DFT results

We ran PBEsol on Fe5Ir7 [Cmmm] (remark: not the ground state) and found that its average DOS within approximately ±0.4 eV of the Fermi level is 1.233 states/eV per atom, its spin polarization P close to the Fermi level is 2.61 %, its G_VRH is 171.2 GPa, its Young's modulus (Voigt–Reuss–Hill average) is 426.4 GPa, its largest local spin magnetic moment μ_spin is 2.010 μ_B and its ν (Hill average) is 0.245.